Computed values

c-boron nitride, titanium on the boron site, charge -1, spin 1, about Td symmetry, nucleus: N with 4 B at 1.56 to 1.59 Å, 3.0 Å from the atom with the most spin, mean of 12 alike
functional: DFT-HSE06
principal ¹⁴N hyperfine value (smallest in size): -0.02 MHz
principal ¹⁴N hyperfine value (middle in size): -0.06 MHz
principal ¹⁴N hyperfine value (largest in size): 0.55 MHz
core-polarization part of the isotropic ¹⁴N hyperfine coupling: 0.00 MHz

wurtzite aluminium nitride (space group #186), pair made of magnesium on the aluminum site and hafnium on the aluminum site, charge +1, spin 1/2, about Cs symmetry, nucleus: N with 4 Al at 1.89 to 1.90 Å, 2.89 Å from the atom with the most spin
functional: DFT-HSE06
principal ¹⁴N hyperfine value (smallest in size): -0.87 MHz
principal ¹⁴N hyperfine value (middle in size): -0.90 MHz
principal ¹⁴N hyperfine value (largest in size): 9.56 MHz
core-polarization part of the isotropic ¹⁴N hyperfine coupling: -3.37 MHz